Simulation summary

DFT (r2SCAN) run on Au3PdIn in P3m1 finished: formation enthalpy = -0.1 eV/atom